DFT results

We ran DFT (PBEsol) on a (010) surface slab of PtNi2 (roughly 11 Å in thickness, outermost Ni sites occupied by Fe) and found that its average nearest-neighbor distance is 2.520 angstrom, its vertical height h between the lowest and highest atoms is 9.057 angstrom and its shortest interatomic distance between a substituted site and the remainder of the film is 2.492 angstrom.